GGA-PBEsol predicts that Mg₄O₇Zn₃ [#166] (4 GPa) has a hole effective mass (harmonic mean over directions) of 1.185 mₑ.